First-principles data

1. α-quartz SiO2(0001) with a bare, siloxane-reconstructed surface, etch step (*O)3SiF + HF(g) + HF(g) → (*O)2SiF2 + *OH + HF(g) (HF breaking the Si-O back bond, with a second HF as the proton's relay; once the site has reacted with 1 HF), simulation box with 1.44 nm² in-plane area: transition-state theory on HSE06-D3(BJ)//r2SCAN+rVV10 with a ωB97M-V cluster correction (remark: r2SCAN+rVV10 missed its lab check on barriers) log₁₀ of the surface reaction rate constant k (s⁻¹) from the adsorbed state at 25 °C -2.1, log₁₀ of the surface reaction rate constant k (s⁻¹) from the adsorbed state at 250 °C 3.5, log₁₀ of the surface reaction rate constant k (s⁻¹) from the adsorbed state at 600 °C 6.4